We ran r²SCAN ΔSCF on r²SCAN+rVV10 geometries on an I atom (bonded to H, and to 2 Mo of the surface) of intact adsorbed HI on pristine Mo(110) (adsorbate coverage of 0.89 per nm²) (remark: its lab check passed, but had no case like this; at best metastable, as a reacted form is lower) and found that its binding energy of the I 3d5/2 photoemission line (zero at the Fermi level, calibrated using one measured line) is 620.99 eV.